isolated slab with 6 metal-atom layers built from bulk ferroelectric Pca21 HfO<sub>2</sub> in the (010) orientation, c as the polar axis, unpassivated by LDA on r2SCAN+rVV10 geometries (remark: not checked against measurements) → γ<sub>surf</sub> (mean of both faces) 2.13 J/m2, energy with respect to the bulk monoclinic (P21/c) phase 632.1 meV per cation, energy of the uncleaved crystal above the bulk monoclinic phase (space group P21/c) 48.6 meV per cation, magnitude of the vacuum potential step across the slab 0.00 eV
a free-standing (-111) film of 5 cation layers cut from monoclinic (P21/c) ZrO2, at +3% biaxial strain, bare by PBEsol on r2SCAN+rVV10 geometries (remark: not checked against measurements) → γ<sub>surf</sub> (mean of both faces, relative to the equally strained crystal) 1.20 J/m2, energy relative to the unstrained bulk monoclinic (P21/c) phase 430.4 meV per cation, parent-crystal energy at the film's strain, referenced to the bulk monoclinic P21/c phase at zero strain 79.0 meV per cation, magnitude of the vacuum potential step across the slab 0.00 eV